Computed values

According to HSE, strontium hafnium oxide (Sr₃Hf₂O₇) (Ccce) has a theoretical band gap of 5.7 eV.
At the HSE level, MgCu₂SiSe₃S (Cm) shows a theoretical band gap of 2.2 eV.
According to HSE, aragonite (CaCO₃) has a theoretical band gap of 6.2 eV.
At the DD-r2SCANH with spin-orbit coupling level, indium oxide (InO) (I4/mmm) shows a theoretical band gap of 2.1 eV.
According to HSE, Ga₂ZnHgLiNaS₆ (C2) has a theoretical band gap of 2.7 eV.
According to r²SCAN, tungsten aluminum silicide (W₂Al₃Si) (C222₁) has a theoretical band gap of 0.0 eV.
According to r²SCAN, Ca2MgO3 (P-3m1) has a theoretical band gap of 4.6 eV.
According to r2SCAN+rVV10, IrSnGaPdTe₂ (P2₁/c) has a theoretical band gap of 0.1 eV.
At the DD-RSH-CAM with spin-orbit coupling level, La₄O₄SeS₂ (Amm2) shows a theoretical band gap of 3.6 eV.
According to HSE, InRe3N6 (R32) has a theoretical band gap of 1.1 eV.
At the HSE level, BeZnSi₂N₄ (Pc) shows a theoretical band gap of 6.1 eV.
According to r²SCAN, Al₃ZnGeN₅ (Cm) has a theoretical band gap of 3.5 eV.